First-principles data

| formula | system | theory | remark | abs. face-to-face vacuum-level offset [eV] |
|---|---|---|---|---|
| unsupported (001) nanosheet comprising 6 cationic layers of antipolar Pbca-HfO2 | indices for (a, b, c) = (10.0, 5.2, 5.0) Å, 2 HF(ads) per 52 Å² on each side | PBEsol on r2SCAN+rVV10 geometries | not checked against measurements; sensitive to the arrangement of H | 0.00 |
| a free-standing (-101) film of 8 cation layers cut from monoclinic (P21/c) ZrO2 | with 1 × (O replaced by NH) on each face per 35 Å² cell | r2SCAN on r2SCAN+rVV10 geometries | not checked against measurements; sensitive to the arrangement of H | 0.00 |